* θ-alumina [C2/m], Al-site vacancy (V(Al)), charge -1, spin 1, on the Al site with 4 O at a mean 1.77 Å, about C2h symmetry, nucleus: Al with 4 O at 1.75 to 1.80 Å, 3.12 Å from the atom with the most spin, mean of 4 alike: r²SCAN on HSE06 geometries (remark: the isotropic part lacks core polarization) isotropic hyperfine parameter a for ²⁷Al -0.58 MHz, ²⁷Al anisotropic hyperfine constant b (A∥ = a + 2b) 0.28 MHz
* aluminum nitride (AlN), B–vacancy defect pair (B(Al)–V(Al)), charge -2, spin 1/2, about C1 symmetry, nucleus: Al with 4 N at 1.87 to 1.95 Å, 1.95 Å from the atom with the most spin: r²SCAN on HSE06 geometries (remark: the isotropic part lacks core polarization) isotropic hyperfine parameter a for ²⁷Al -26.2 MHz, ²⁷Al anisotropic hyperfine constant b (A∥ = a + 2b) 0.78 MHz